r2SCAN gives Mg2BeO3 (P6_1) a net magnetic moment of 0.00 μB per atom.
r2SCAN predicts that Fe9Sn (R-3m) has a net magnetic moment of 2.44 μB per atom.
r2SCAN gives MnFe5B3 (Cmcm) a density of 7.18 g/cm³, an energy above competing phases of 20 meV/atom, a cohesive energy of 5.26 eV/atom and a states at Fermi level of 0.39 per eV per atom.
PBEsol predicts that Mg2NiRh5Si2 (P4/mbm) has a net magnetic moment of 0.12 μB per atom.
r2SCAN+rVV10 predicts that Zr3CO4 (Cmcm) has a computed least direct gap of 2.36 eV.
r2SCAN predicts that a ZrNb3Mn6Fe2(11-20) slab (P3m1) has a surface energy of 2.25 J/m².
DD-RSH-CAM with spin-orbit coupling gives monoclinic GaTe (C2/m) a computed excess of the least direct gap over the band gap by DD-RSH-CAM of 0.01 eV.
r2SCAN+rVV10 predicts that CeNb2Sb4 (P4/mmm) (remark: the magnetic order is undecided) has a net magnetic moment of 0.04 μB per atom.
derived from spin-polarised G0W0 from HSE06 predicts that Ag3Mn(NO3)F6 (P1) (start: HSE06) has a widening of HSE06's gap by G0W0 of 1.58 eV.
r2SCAN gives Ti2MoCr (C2/m) a largest atomic moment of 2.87 μB, a magnetisation of 0.00 T and a size of the spin polarisation at Fermi level of 0.00 %.
r2SCAN predicts that a FeNi2Ge3(101) slab (Pnma) has a work function of 4.84 eV.
r2SCAN+U gives CsFe3Ti3F22 (P1) (remark: the magnetic order is undecided) a largest atomic moment of 4.11 μB, a magnetisation of 0.10 T and a lead of parallel spins over the best other order of -52 meV per magnetic atom.